- ordered CdTe₀.₂₅Se₀.₇₅ [#25], (100) surface: r²SCAN+rVV10 surface energy 0.44 J/m²
- InSn₂Bi [#59], (010) surface: RPBE surface energy 0.22 J/m²